Relaxed structures from a DFT study of these cases:
- a 2-atom Zn cluster on bare TaC(100)
- a single Zn adatom on bare TaC(100)
- a 3-atom Zn cluster on bare TaC(100)
- a 4-atom Zn cluster on bare TaC(100)
- a 5-atom Zn cluster on bare TaC(100)
- a 6-atom Zn cluster on bare TaC(100)

They can include metastable forms and reference structures, such as a clean host or a free molecule. Learned potentials proposed many of the starting structures, and made any amorphous part.

A slab (C52Ta52Zn5), relaxed in RPBE with the first 52 atoms held:
109
Lattice="11.3545 0 0 0 11.3545 0 0 0 25.2" pbc="T T F"
C 0 0 2
Ta 2.184 0.437 2
C 4.367 0.873 2
Ta 6.551 1.31 2
C 8.734 1.747 2
Ta 10.918 2.184 2
C 1.747 2.62 2
Ta 3.93 3.057 2
C 6.114 3.494 2
Ta 8.298 3.93 2
C 10.481 4.367 2
Ta 1.31 4.804 2
C 3.494 5.24 2
Ta 5.677 5.677 2
C 7.861 6.114 2
Ta 10.044 6.551 2
C 0.873 6.987 2
Ta 3.057 7.424 2
C 5.24 7.861 2
Ta 7.424 8.298 2
C 9.608 8.734 2
Ta 0.437 9.171 2
C 2.62 9.608 2
Ta 4.804 10.044 2
C 6.987 10.481 2
Ta 9.171 10.918 2
Ta 0 0 4.227
C 2.184 0.437 4.227
Ta 4.367 0.873 4.227
C 6.551 1.31 4.227
Ta 8.734 1.747 4.227
C 10.918 2.184 4.227
Ta 1.747 2.62 4.227
C 3.93 3.057 4.227
Ta 6.114 3.494 4.227
C 8.298 3.93 4.227
Ta 10.481 4.367 4.227
C 1.31 4.804 4.227
Ta 3.494 5.24 4.227
C 5.677 5.677 4.227
Ta 7.861 6.114 4.227
C 10.044 6.551 4.227
Ta 0.873 6.987 4.227
C 3.057 7.424 4.227
Ta 5.24 7.861 4.227
C 7.424 8.298 4.227
Ta 9.608 8.734 4.227
C 0.437 9.171 4.227
Ta 2.62 9.608 4.227
C 4.804 10.044 4.227
Ta 6.987 10.481 4.227
C 9.171 10.918 4.227
Ta 2.172 0.428 6.427
Ta 6.562 1.323 6.436
Ta 3.934 3.068 6.429
Ta 1.306 4.813 6.441
Ta 10.049 6.541 6.441
Ta 7.421 8.286 6.429
Ta 4.793 10.031 6.436
Ta 9.182 10.926 6.427
C 0 0 6.528
C 4.364 0.874 6.493
C 8.728 1.744 6.499
Ta 10.893 2.195 6.488
C 1.742 2.621 6.508
C 6.11 3.494 6.502
Ta 8.292 3.929 6.498
C 10.479 4.371 6.499
C 3.491 5.24 6.503
Ta 5.677 5.677 6.486
C 7.863 6.115 6.503
C 0.876 6.983 6.499
Ta 3.062 7.425 6.498
C 5.244 7.861 6.502
C 9.613 8.734 6.508
Ta 0.462 9.16 6.487
C 2.627 9.611 6.499
C 6.991 10.481 6.493
Ta 0 0 8.637
Ta 4.371 0.878 8.588
Ta 8.696 1.702 8.64
Ta 1.748 2.616 8.608
Ta 6.08 3.462 8.644
Ta 10.497 4.394 8.637
Ta 3.467 5.2 8.643
Ta 7.888 6.154 8.643
Ta 0.858 6.961 8.637
Ta 5.275 7.893 8.644
Ta 9.607 8.738 8.607
Ta 2.658 9.652 8.64
Ta 6.983 10.476 8.588
C 8.285 3.932 8.746
C 5.677 5.677 8.696
C 3.069 7.423 8.747
C 2.188 0.446 8.773
C 6.54 1.298 8.789
C 3.913 3.042 8.795
C 1.306 4.801 8.787
C 10.049 6.553 8.787
C 7.441 8.312 8.795
C 4.814 10.057 8.789
C 9.166 10.909 8.773
C 10.917 2.177 8.894
C 0.438 9.178 8.894
Zn 7.862 4.221 10.925
Zn 5.679 5.676 10.853
Zn 3.496 7.131 10.927
Zn 9.98 2.786 10.988
Zn 1.377 8.566 10.99

A slab (C52Ta52Zn5), relaxed in PBEsol with the first 52 atoms held:
109
Lattice="11.3545 0 0 0 11.3545 0 0 0 25.2" pbc="T T F"
C 0 0 2
Ta 2.184 0.437 2
C 4.367 0.873 2
Ta 6.551 1.31 2
C 8.734 1.747 2
Ta 10.918 2.184 2
C 1.747 2.62 2
Ta 3.93 3.057 2
C 6.114 3.494 2
Ta 8.298 3.93 2
C 10.481 4.367 2
Ta 1.31 4.804 2
C 3.494 5.24 2
Ta 5.677 5.677 2
C 7.861 6.114 2
Ta 10.044 6.551 2
C 0.873 6.987 2
Ta 3.057 7.424 2
C 5.24 7.861 2
Ta 7.424 8.298 2
C 9.608 8.734 2
Ta 0.437 9.171 2
C 2.62 9.608 2
Ta 4.804 10.044 2
C 6.987 10.481 2
Ta 9.171 10.918 2
Ta 0 0 4.227
C 2.184 0.437 4.227
Ta 4.367 0.873 4.227
C 6.551 1.31 4.227
Ta 8.734 1.747 4.227
C 10.918 2.184 4.227
Ta 1.747 2.62 4.227
C 3.93 3.057 4.227
Ta 6.114 3.494 4.227
C 8.298 3.93 4.227
Ta 10.481 4.367 4.227
C 1.31 4.804 4.227
Ta 3.494 5.24 4.227
C 5.677 5.677 4.227
Ta 7.861 6.114 4.227
C 10.044 6.551 4.227
Ta 0.873 6.987 4.227
C 3.057 7.424 4.227
Ta 5.24 7.861 4.227
C 7.424 8.298 4.227
Ta 9.608 8.734 4.227
C 0.437 9.171 4.227
Ta 2.62 9.608 4.227
C 4.804 10.044 4.227
Ta 6.987 10.481 4.227
C 9.171 10.918 4.227
Ta 2.172 0.427 6.389
Ta 6.562 1.324 6.394
Ta 10.889 2.196 6.444
Ta 3.933 3.068 6.388
Ta 8.292 3.929 6.449
Ta 1.305 4.813 6.398
Ta 5.677 5.677 6.436
Ta 10.05 6.542 6.398
Ta 3.062 7.426 6.449
Ta 7.422 8.287 6.387
Ta 0.466 9.158 6.444
Ta 4.793 10.031 6.394
Ta 9.182 10.927 6.388
C 0 0 6.484
C 4.363 0.874 6.451
C 8.727 1.744 6.452
C 1.74 2.62 6.465
C 6.109 3.494 6.456
C 10.478 4.372 6.453
C 3.491 5.239 6.457
C 7.864 6.115 6.457
C 0.876 6.983 6.453
C 5.245 7.861 6.456
C 9.615 8.735 6.465
C 2.628 9.611 6.452
C 6.991 10.481 6.451
Ta 4.372 0.879 8.513
Ta 1.748 2.615 8.532
Ta 9.607 8.739 8.532
Ta 6.983 10.475 8.513
Ta 0 0 8.558
Ta 8.686 1.695 8.557
Ta 6.073 3.46 8.562
C 8.284 3.932 8.649
Ta 10.5 4.404 8.554
Ta 3.464 5.194 8.561
C 5.677 5.677 8.597
Ta 7.89 6.16 8.561
Ta 0.855 6.951 8.554
C 3.071 7.422 8.649
Ta 5.281 7.895 8.562
Ta 2.668 9.66 8.557
C 2.188 0.446 8.69
C 6.538 1.298 8.698
C 3.912 3.042 8.704
C 1.306 4.8 8.7
C 10.048 6.555 8.7
C 7.442 8.312 8.704
C 4.817 10.057 8.698
C 9.167 10.908 8.69
C 10.912 2.179 8.795
C 0.442 9.175 8.795
Zn 7.851 4.223 10.717
Zn 5.679 5.676 10.657
Zn 3.507 7.128 10.719
Zn 9.928 2.824 10.759
Zn 1.43 8.528 10.761

A slab (C52Ta52Zn5), relaxed in RPBE with the first 52 atoms held:
109
Lattice="11.3545 0 0 0 11.3545 0 0 0 25.2" pbc="T T F"
C 0 0 2
Ta 2.184 0.437 2
C 4.367 0.873 2
Ta 6.551 1.31 2
C 8.734 1.747 2
Ta 10.918 2.184 2
C 1.747 2.62 2
Ta 3.93 3.057 2
C 6.114 3.494 2
Ta 8.298 3.93 2
C 10.481 4.367 2
Ta 1.31 4.804 2
C 3.494 5.24 2
Ta 5.677 5.677 2
C 7.861 6.114 2
Ta 10.044 6.551 2
C 0.873 6.987 2
Ta 3.057 7.424 2
C 5.24 7.861 2
Ta 7.424 8.298 2
C 9.608 8.734 2
Ta 0.437 9.171 2
C 2.62 9.608 2
Ta 4.804 10.044 2
C 6.987 10.481 2
Ta 9.171 10.918 2
Ta 0 0 4.227
C 2.184 0.437 4.227
Ta 4.367 0.873 4.227
C 6.551 1.31 4.227
Ta 8.734 1.747 4.227
C 10.918 2.184 4.227
Ta 1.747 2.62 4.227
C 3.93 3.057 4.227
Ta 6.114 3.494 4.227
C 8.298 3.93 4.227
Ta 10.481 4.367 4.227
C 1.31 4.804 4.227
Ta 3.494 5.24 4.227
C 5.677 5.677 4.227
Ta 7.861 6.114 4.227
C 10.044 6.551 4.227
Ta 0.873 6.987 4.227
C 3.057 7.424 4.227
Ta 5.24 7.861 4.227
C 7.424 8.298 4.227
Ta 9.608 8.734 4.227
C 0.437 9.171 4.227
Ta 2.62 9.608 4.227
C 4.804 10.044 4.227
Ta 6.987 10.481 4.227
C 9.171 10.918 4.227
Ta 2.176 0.439 6.43
C 8.734 1.747 6.445
Ta 3.939 3.054 6.43
Ta 1.302 4.797 6.435
Ta 5.684 5.669 6.435
Ta 10.042 6.542 6.43
Ta 3.057 7.424 6.424
Ta 7.426 8.305 6.43
Ta 0.43 9.179 6.435
Ta 4.812 10.051 6.435
C -0.001 0 6.518
C 4.369 0.875 6.522
Ta 6.572 1.316 6.487
Ta 10.896 2.177 6.487
C 1.746 2.619 6.522
C 6.115 3.494 6.518
Ta 8.304 3.909 6.487
C 10.481 4.366 6.518
C 3.493 5.239 6.499
C 7.862 6.112 6.522
C 0.872 6.988 6.499
C 5.242 7.86 6.499
C 9.607 8.735 6.522
C 2.621 9.609 6.499
C 6.988 10.482 6.518
Ta 9.165 10.939 6.487
Ta 4.35 0.868 8.626
Ta 8.734 1.747 8.591
Ta 1.765 2.626 8.626
Ta 3.485 5.246 8.597
Ta 7.855 6.131 8.625
Ta 0.879 6.997 8.597
Ta 5.235 7.851 8.597
Ta 9.614 8.717 8.625
Ta 2.63 9.602 8.597
Ta 6.082 3.514 8.66
Ta 10.501 4.399 8.66
Ta 6.967 10.449 8.66
Ta 0.032 11.334 8.66
C 2.189 0.43 8.806
C 6.531 1.309 8.761
C 10.938 2.184 8.761
C 3.925 3.063 8.806
C 8.297 3.95 8.762
C 1.319 4.81 8.794
C 5.671 5.685 8.794
C 10.051 6.556 8.806
C 3.057 7.424 8.788
C 7.418 8.292 8.806
C 0.443 9.163 8.794
C 4.796 10.038 8.794
C 9.172 10.898 8.761
Zn 6.918 1.366 10.883
Zn 10.552 2.127 10.883
Zn 8.354 3.563 10.883
Zn 9.115 11.285 10.883
Zn 8.735 1.747 12.78

A slab (C52Ta52Zn5), relaxed in PBEsol with the first 52 atoms held:
109
Lattice="11.3545 0 0 0 11.3545 0 0 0 25.2" pbc="T T F"
C 0 0 2
Ta 2.184 0.437 2
C 4.367 0.873 2
Ta 6.551 1.31 2
C 8.734 1.747 2
Ta 10.918 2.184 2
C 1.747 2.62 2
Ta 3.93 3.057 2
C 6.114 3.494 2
Ta 8.298 3.93 2
C 10.481 4.367 2
Ta 1.31 4.804 2
C 3.494 5.24 2
Ta 5.677 5.677 2
C 7.861 6.114 2
Ta 10.044 6.551 2
C 0.873 6.987 2
Ta 3.057 7.424 2
C 5.24 7.861 2
Ta 7.424 8.298 2
C 9.608 8.734 2
Ta 0.437 9.171 2
C 2.62 9.608 2
Ta 4.804 10.044 2
C 6.987 10.481 2
Ta 9.171 10.918 2
Ta 0 0 4.227
C 2.184 0.437 4.227
Ta 4.367 0.873 4.227
C 6.551 1.31 4.227
Ta 8.734 1.747 4.227
C 10.918 2.184 4.227
Ta 1.747 2.62 4.227
C 3.93 3.057 4.227
Ta 6.114 3.494 4.227
C 8.298 3.93 4.227
Ta 10.481 4.367 4.227
C 1.31 4.804 4.227
Ta 3.494 5.24 4.227
C 5.677 5.677 4.227
Ta 7.861 6.114 4.227
C 10.044 6.551 4.227
Ta 0.873 6.987 4.227
C 3.057 7.424 4.227
Ta 5.24 7.861 4.227
C 7.424 8.298 4.227
Ta 9.608 8.734 4.227
C 0.437 9.171 4.227
Ta 2.62 9.608 4.227
C 4.804 10.044 4.227
Ta 6.987 10.481 4.227
C 9.171 10.918 4.227
Ta 2.176 0.439 6.391
Ta 6.567 1.319 6.437
C 8.734 1.747 6.394
Ta 10.901 2.176 6.437
Ta 3.937 3.055 6.391
Ta 8.305 3.914 6.437
Ta 1.304 4.799 6.395
Ta 5.682 5.671 6.395
Ta 10.042 6.544 6.391
Ta 3.057 7.424 6.385
Ta 7.426 8.305 6.39
Ta 0.431 9.177 6.395
Ta 4.809 10.05 6.395
Ta 9.162 10.935 6.437
C 4.367 0.875 6.476
C 1.746 2.619 6.476
C 6.116 3.496 6.472
C 10.482 4.365 6.472
C 3.494 5.239 6.456
C 7.862 6.114 6.476
C 0.872 6.987 6.456
C 5.242 7.861 6.456
C 9.606 8.735 6.476
C 2.62 9.609 6.456
C 6.985 10.484 6.472
C 11.352 11.353 6.472
Ta 4.346 0.867 8.546
Ta 8.734 1.747 8.488
Ta 1.767 2.628 8.546
Ta 3.483 5.248 8.521
Ta 7.853 6.135 8.546
Ta 0.88 6.998 8.521
Ta 5.233 7.851 8.521
Ta 9.614 8.714 8.546
Ta 2.63 9.601 8.521
Ta 6.076 3.518 8.573
Ta 10.505 4.405 8.574
Ta 6.963 10.444 8.573
Ta 0.037 11.331 8.573
C 2.188 0.43 8.713
C 6.529 1.31 8.669
C 10.939 2.185 8.669
C 3.925 3.064 8.713
C 8.296 3.952 8.669
C 1.317 4.81 8.702
C 5.671 5.685 8.702
C 10.051 6.556 8.713
C 3.057 7.424 8.697
C 7.417 8.293 8.713
C 0.442 9.164 8.702
C 4.796 10.039 8.702
C 9.171 10.897 8.669
Zn 6.944 1.38 10.685
Zn 10.523 2.115 10.685
Zn 8.366 3.537 10.685
Zn 9.101 11.312 10.685
Zn 8.734 1.747 12.39

A slab (C52Ta52Zn6), relaxed in r2SCAN+rVV10 with the first 52 atoms held:
110
Lattice="11.3545 0 0 0 11.3545 0 0 0 25.2" pbc="T T F"
C 0 0 2
Ta 2.184 0.437 2
C 4.367 0.873 2
Ta 6.551 1.31 2
C 8.734 1.747 2
Ta 10.918 2.184 2
C 1.747 2.62 2
Ta 3.93 3.057 2
C 6.114 3.494 2
Ta 8.298 3.93 2
C 10.481 4.367 2
Ta 1.31 4.804 2
C 3.494 5.24 2
Ta 5.677 5.677 2
C 7.861 6.114 2
Ta 10.044 6.551 2
C 0.873 6.987 2
Ta 3.057 7.424 2
C 5.24 7.861 2
Ta 7.424 8.298 2
C 9.608 8.734 2
Ta 0.437 9.171 2
C 2.62 9.608 2
Ta 4.804 10.044 2
C 6.987 10.481 2
Ta 9.171 10.918 2
Ta 0 0 4.227
C 2.184 0.437 4.227
Ta 4.367 0.873 4.227
C 6.551 1.31 4.227
Ta 8.734 1.747 4.227
C 10.918 2.184 4.227
Ta 1.747 2.62 4.227
C 3.93 3.057 4.227
Ta 6.114 3.494 4.227
C 8.298 3.93 4.227
Ta 10.481 4.367 4.227
C 1.31 4.804 4.227
Ta 3.494 5.24 4.227
C 5.677 5.677 4.227
Ta 7.861 6.114 4.227
C 10.044 6.551 4.227
Ta 0.873 6.987 4.227
C 3.057 7.424 4.227
Ta 5.24 7.861 4.227
C 7.424 8.298 4.227
Ta 9.608 8.734 4.227
C 0.437 9.171 4.227
Ta 2.62 9.608 4.227
C 4.804 10.044 4.227
Ta 6.987 10.481 4.227
C 9.171 10.918 4.227
C 0.002 0.007 6.413
Ta 2.207 0.419 6.426
Ta 6.551 1.31 6.417
Ta 10.895 2.202 6.426
C 1.745 2.612 6.413
Ta 3.924 3.045 6.44
Ta 8.313 3.922 6.412
Ta 1.303 4.804 6.444
Ta 5.66 5.667 6.404
Ta 10.051 6.557 6.42
Ta 3.051 7.418 6.419
Ta 7.441 8.308 6.404
Ta 0.443 9.17 6.445
Ta 4.788 10.053 6.412
Ta 9.178 10.929 6.441
C 4.373 0.874 6.473
C 8.729 1.747 6.473
C 6.117 3.492 6.501
C 10.481 4.379 6.473
C 3.488 5.234 6.5
C 7.856 6.117 6.478
C 0.874 6.987 6.52
C 5.245 7.858 6.478
C 9.614 8.742 6.501
C 2.62 9.596 6.473
C 6.984 10.482 6.501
Ta 0.024 0.022 8.491
Ta 1.724 2.6 8.491
C 2.169 0.445 8.625
Ta 4.388 0.869 8.615
Ta 8.712 1.751 8.614
C 10.932 2.176 8.625
Ta 6.131 3.506 8.577
Ta 10.452 4.387 8.61
Ta 3.495 5.236 8.615
Ta 7.853 6.122 8.55
Ta 0.874 6.987 8.612
Ta 5.248 7.853 8.55
Ta 9.607 8.739 8.618
Ta 2.649 9.586 8.61
Ta 6.97 10.468 8.577
C 6.551 1.31 8.724
C 3.939 3.046 8.707
C 8.281 3.943 8.738
C 1.301 4.806 8.706
C 5.677 5.679 8.725
C 10.035 6.557 8.732
C 3.066 7.418 8.732
C 7.424 8.296 8.725
C 0.446 9.169 8.704
C 4.82 10.032 8.738
C 9.162 10.93 8.705
Zn 2.472 0.224 10.756
Zn 10.621 2.385 10.756
Zn 3.349 2.677 10.766
Zn 1.185 4.148 10.764
Zn 0.55 9.815 10.761
Zn 9.747 11.282 10.764

A slab (C52Ta52Zn6), relaxed in r2SCAN+rVV10 with the first 52 atoms held:
110
Lattice="11.3545 0 0 0 11.3545 0 0 0 25.2" pbc="T T F"
C 0 0 2
Ta 2.184 0.437 2
C 4.367 0.873 2
Ta 6.551 1.31 2
C 8.734 1.747 2
Ta 10.918 2.184 2
C 1.747 2.62 2
Ta 3.93 3.057 2
C 6.114 3.494 2
Ta 8.298 3.93 2
C 10.481 4.367 2
Ta 1.31 4.804 2
C 3.494 5.24 2
Ta 5.677 5.677 2
C 7.861 6.114 2
Ta 10.044 6.551 2
C 0.873 6.987 2
Ta 3.057 7.424 2
C 5.24 7.861 2
Ta 7.424 8.298 2
C 9.608 8.734 2
Ta 0.437 9.171 2
C 2.62 9.608 2
Ta 4.804 10.044 2
C 6.987 10.481 2
Ta 9.171 10.918 2
Ta 0 0 4.227
C 2.184 0.437 4.227
Ta 4.367 0.873 4.227
C 6.551 1.31 4.227
Ta 8.734 1.747 4.227
C 10.918 2.184 4.227
Ta 1.747 2.62 4.227
C 3.93 3.057 4.227
Ta 6.114 3.494 4.227
C 8.298 3.93 4.227
Ta 10.481 4.367 4.227
C 1.31 4.804 4.227
Ta 3.494 5.24 4.227
C 5.677 5.677 4.227
Ta 7.861 6.114 4.227
C 10.044 6.551 4.227
Ta 0.873 6.987 4.227
C 3.057 7.424 4.227
Ta 5.24 7.861 4.227
C 7.424 8.298 4.227
Ta 9.608 8.734 4.227
C 0.437 9.171 4.227
Ta 2.62 9.608 4.227
C 4.804 10.044 4.227
Ta 6.987 10.481 4.227
C 9.171 10.918 4.227
Ta 2.196 0.43 6.438
Ta 6.543 1.293 6.414
Ta 10.929 2.168 6.403
Ta 3.93 3.057 6.417
Ta 8.286 3.946 6.403
Ta 1.318 4.821 6.414
Ta 5.665 5.684 6.438
Ta 10.04 6.557 6.419
Ta 3.038 7.399 6.425
C 5.234 7.865 6.413
Ta 7.425 8.305 6.442
Ta 0.436 9.164 6.442
C 2.626 9.604 6.413
Ta 4.823 10.07 6.426
Ta 9.175 10.911 6.419
C 4.368 0.879 6.472
C 8.738 1.75 6.479
C 1.749 2.622 6.5
C 6.112 3.492 6.5
C 10.477 4.364 6.479
C 3.493 5.234 6.472
C 7.853 6.118 6.5
C 0.863 6.989 6.471
C 9.608 8.734 6.521
C 6.998 10.48 6.471
C 0.007 11.351 6.5
Ta 5.219 7.883 8.49
Ta 2.641 9.585 8.49
Ta 0.003 0.002 8.613
Ta 4.371 0.896 8.613
Ta 8.742 1.755 8.551
Ta 1.734 2.637 8.577
Ta 6.127 3.477 8.577
Ta 10.474 4.359 8.551
Ta 3.49 5.218 8.613
Ta 7.858 6.112 8.613
Ta 0.852 6.959 8.61
C 3.066 7.44 8.629
Ta 9.608 8.734 8.61
C 4.795 10.028 8.629
Ta 7.01 10.509 8.61
C 2.195 0.446 8.712
C 6.563 1.326 8.741
C 10.916 2.184 8.726
C 3.93 3.057 8.724
C 8.299 3.93 8.726
C 1.298 4.788 8.741
C 5.666 5.668 8.711
C 10.038 6.542 8.732
C 7.426 8.306 8.71
C 0.435 9.163 8.71
C 9.178 10.926 8.732
Zn 5.29 6.268 10.771
Zn 2.832 7.106 10.766
Zn 6.764 8.428 10.765
Zn 1.098 9.039 10.765
Zn 5.03 10.362 10.765
Zn 2.572 11.2 10.771

A slab (C52Ta52Zn6), relaxed in r2SCAN+rVV10 with the first 52 atoms held:
110
Lattice="11.3545 0 0 0 11.3545 0 0 0 25.2" pbc="T T F"
C 0 0 2
Ta 2.184 0.437 2
C 4.367 0.873 2
Ta 6.551 1.31 2
C 8.734 1.747 2
Ta 10.918 2.184 2
C 1.747 2.62 2
Ta 3.93 3.057 2
C 6.114 3.494 2
Ta 8.298 3.93 2
C 10.481 4.367 2
Ta 1.31 4.804 2
C 3.494 5.24 2
Ta 5.677 5.677 2
C 7.861 6.114 2
Ta 10.044 6.551 2
C 0.873 6.987 2
Ta 3.057 7.424 2
C 5.24 7.861 2
Ta 7.424 8.298 2
C 9.608 8.734 2
Ta 0.437 9.171 2
C 2.62 9.608 2
Ta 4.804 10.044 2
C 6.987 10.481 2
Ta 9.171 10.918 2
Ta 0 0 4.227
C 2.184 0.437 4.227
Ta 4.367 0.873 4.227
C 6.551 1.31 4.227
Ta 8.734 1.747 4.227
C 10.918 2.184 4.227
Ta 1.747 2.62 4.227
C 3.93 3.057 4.227
Ta 6.114 3.494 4.227
C 8.298 3.93 4.227
Ta 10.481 4.367 4.227
C 1.31 4.804 4.227
Ta 3.494 5.24 4.227
C 5.677 5.677 4.227
Ta 7.861 6.114 4.227
C 10.044 6.551 4.227
Ta 0.873 6.987 4.227
C 3.057 7.424 4.227
Ta 5.24 7.861 4.227
C 7.424 8.298 4.227
Ta 9.608 8.734 4.227
C 0.437 9.171 4.227
Ta 2.62 9.608 4.227
C 4.804 10.044 4.227
Ta 6.987 10.481 4.227
C 9.171 10.918 4.227
Ta 2.185 0.436 6.385
Ta 10.895 2.189 6.412
Ta 3.936 3.061 6.391
Ta 8.29 3.926 6.448
Ta 1.306 4.805 6.392
C 7.858 6.112 6.422
Ta 3.063 7.426 6.396
Ta 0.428 9.162 6.397
Ta 4.82 10.041 6.407
Ta 9.162 10.914 6.414
C 4.37 0.874 6.49
Ta 6.578 1.321 6.459
C 8.737 1.745 6.456
C 1.744 2.621 6.475
C 6.111 3.496 6.466
C 10.48 4.366 6.488
C 3.494 5.242 6.489
Ta 5.697 5.684 6.457
Ta 10.02 6.545 6.453
C 0.87 6.984 6.492
C 5.244 7.864 6.49
Ta 7.429 8.291 6.453
C 9.609 8.732 6.488
C 2.623 9.608 6.473
C 6.991 10.482 6.511
C 11.353 11.35 6.47
Ta 0.018 0.001 8.54
Ta 1.748 2.615 8.545
Ta 7.853 6.086 8.533
Ta 2.612 9.611 8.544
Ta 4.34 0.864 8.561
Ta 8.796 1.735 8.585
Ta 6.066 3.474 8.581
Ta 10.521 4.346 8.595
Ta 3.466 5.239 8.564
Ta 0.893 6.995 8.566
Ta 5.202 7.885 8.599
Ta 9.633 8.765 8.595
Ta 6.992 10.496 8.613
C 2.186 0.436 8.724
C 6.522 1.311 8.743
C 10.932 2.177 8.738
C 3.916 3.058 8.712
C 8.307 3.92 8.662
C 1.317 4.799 8.726
C 5.652 5.671 8.713
C 10.065 6.544 8.725
C 3.05 7.433 8.732
C 7.425 8.318 8.697
C 0.443 9.173 8.723
C 4.797 10.048 8.728
C 9.193 10.912 8.716
Zn 6.025 5.821 10.738
Zn 9.598 6.312 10.745
Zn 7.547 7.928 10.741
Zn 7.102 1.685 10.757
Zn 8.071 4.057 10.782
Zn 7.809 6.04 12.377

A slab (C52Ta52Zn6), relaxed in r2SCAN+rVV10 with the first 52 atoms held:
110
Lattice="11.3545 0 0 0 11.3545 0 0 0 25.2" pbc="T T F"
C 0 0 2
Ta 2.184 0.437 2
C 4.367 0.873 2
Ta 6.551 1.31 2
C 8.734 1.747 2
Ta 10.918 2.184 2
C 1.747 2.62 2
Ta 3.93 3.057 2
C 6.114 3.494 2
Ta 8.298 3.93 2
C 10.481 4.367 2
Ta 1.31 4.804 2
C 3.494 5.24 2
Ta 5.677 5.677 2
C 7.861 6.114 2
Ta 10.044 6.551 2
C 0.873 6.987 2
Ta 3.057 7.424 2
C 5.24 7.861 2
Ta 7.424 8.298 2
C 9.608 8.734 2
Ta 0.437 9.171 2
C 2.62 9.608 2
Ta 4.804 10.044 2
C 6.987 10.481 2
Ta 9.171 10.918 2
Ta 0 0 4.227
C 2.184 0.437 4.227
Ta 4.367 0.873 4.227
C 6.551 1.31 4.227
Ta 8.734 1.747 4.227
C 10.918 2.184 4.227
Ta 1.747 2.62 4.227
C 3.93 3.057 4.227
Ta 6.114 3.494 4.227
C 8.298 3.93 4.227
Ta 10.481 4.367 4.227
C 1.31 4.804 4.227
Ta 3.494 5.24 4.227
C 5.677 5.677 4.227
Ta 7.861 6.114 4.227
C 10.044 6.551 4.227
Ta 0.873 6.987 4.227
C 3.057 7.424 4.227
Ta 5.24 7.861 4.227
C 7.424 8.298 4.227
Ta 9.608 8.734 4.227
C 0.437 9.171 4.227
Ta 2.62 9.608 4.227
C 4.804 10.044 4.227
Ta 6.987 10.481 4.227
C 9.171 10.918 4.227
Ta 6.547 1.312 6.41
C 1.744 2.617 6.422
Ta 3.909 3.046 6.447
Ta 8.307 3.911 6.402
Ta 5.667 5.674 6.405
Ta 10.047 6.547 6.389
Ta 3.058 7.413 6.395
Ta 7.427 8.312 6.389
Ta 0.436 9.17 6.392
Ta 4.808 10.057 6.398
Ta 2.174 0.454 6.455
C 4.363 0.873 6.493
C 8.73 1.75 6.456
Ta 10.919 2.179 6.454
C 6.11 3.495 6.491
C 10.483 4.367 6.492
Ta 1.321 4.782 6.456
C 3.493 5.235 6.486
C 7.859 6.116 6.477
C 0.875 6.983 6.492
C 5.243 7.865 6.475
C 9.609 8.735 6.489
C 2.622 9.604 6.491
C 6.99 10.49 6.496
Ta 9.181 10.952 6.466
C 0.001 11.352 6.463
Ta 1.717 2.601 8.532
Ta 7.846 6.116 8.545
Ta 5.252 7.867 8.545
Ta 4.399 0.857 8.605
Ta 8.701 1.792 8.585
Ta 6.121 3.508 8.568
Ta 10.44 4.399 8.595
Ta 3.511 5.272 8.592
Ta 0.872 7.003 8.566
Ta 9.606 8.707 8.559
Ta 2.643 9.58 8.564
Ta 6.988 10.485 8.577
Ta 0.014 11.294 8.578
C 2.18 0.404 8.713
C 6.54 1.317 8.721
C 10.903 2.189 8.662
C 3.947 3.062 8.682
C 8.289 3.946 8.745
C 1.302 4.819 8.715
C 5.681 5.688 8.722
C 10.038 6.559 8.725
C 3.063 7.424 8.735
C 7.424 8.297 8.72
C 0.441 9.157 8.722
C 4.814 10.039 8.73
C 9.172 10.896 8.758
Zn 2.182 0.826 10.741
Zn 3.537 3.023 10.727
Zn 1.27 4.306 10.743
Zn 9.416 0.25 10.756
Zn 11.157 2.081 10.781
Zn 1.733 2.561 12.404
